Simulation summary

Within r2SCAN+U, MgMn2Cr2O8 (Imm2, #44) is found to have a volume of 11 Å³ per atom.
LaRhIn (P-62m, #189) was studied in DFT (PBE), where its ρ_calc equals 8.36 g/cm3, its signed distance to the hull of all other phases (positive above) equals -36 meV atom⁻¹, its atomisation energy per atom equals 4.81 eV per atom and its DOS at the Fermi level equals 0.84 per eV per atom.
Li2ZnO2 (Pna2_1, #33) was studied in r2SCAN meta-GGA, where its ΔE_f equals -1.8 eV per atom.
Within PBEsol+DMFT at 600 K, quadruple perovskite Cu3Mn4ThO12 (double counting: following, kelvin: 600) is found to have a minimum of the magnetic-ion character at the VBM and at the CBM (DMFT, 0 if gapless or if the gap is set by a wide band) of 0.0 %.
Within r2SCAN meta-GGA, Sc6Be5Si7 (P-62m, #189) (spin polarisation off) is found to have a ΔE_f of -0.6 eV per atom.
Ti2Ta2VC5 (I4/mmm) was studied in r2SCAN meta-GGA, where its ΔE_f equals -0.8 eV per atom.
Within r2SCAN+U+rVV10, MnUO4 (Imma) is found to have a site magnetic moment (max.) of 4.09 μB, a saturation magnetization of 0.76 T and a min(E_non-FM) − E_FM of 5 meV per magnetic atom.
ScMgB (P6_3/mmc, #194) was studied in r2SCAN meta-GGA, where its site magnetic moment (max.) equals 0.13 μB, its saturation magnetization equals 0.08 T, its magnitude of the spin polarisation of the Fermi-level density of states equals 3 % and its min(E_non-FM) − E_FM equals 4 meV per magnetic atom.